DFT results

Crystal, Space group, Case, Functional, Remark, E_surf [J/m²]
alpha-AlLiO₂, -, "(112̄0) surface plane, 4.2 Å film", PBE+D3(BJ), doubtful: it includes the strain energy of another functional's geometry, 2.59
PtCoGeSi, #4, "(100) surface plane, 9.5 Å film", PET-OMat-S (machine-learned potential), -, 0.65